1. Al2Hf2O7 (C2/m, #12): PBEsol formation energy per atom -3.17 eV per atom